Calculations on tetragonal KGaGeSe<sub>4</sub> [I-4] with r²SCAN+rVV10 yield an energy above the lowest-energy combination of other phases of 70 meV per atom.